SnGaRh2 [P4/mmm, #123]
functional: r²SCAN
11 component of the elastic stiffness tensor in Voigt notation: 307 GPa
12 component of the elastic stiffness tensor in Voigt notation: 101 GPa
13 component of the elastic stiffness tensor in Voigt notation: 144 GPa
33 component of the elastic stiffness tensor in Voigt notation: 258 GPa
44 component of the elastic stiffness tensor in Voigt notation: 36.3 GPa
66 component of the elastic stiffness tensor in Voigt notation: 35.9 GPa